## TmPtSb (F-43m)
HSE12s results
theoretical VBM–CBM gap: 0.00 eV

## MoZrN2 (P-6m2), P(N) (next to 3 Mo and 2 Zr), 1 out of 16
DFT (PBEsol) results
substitution energy E_sub: 1.64 eV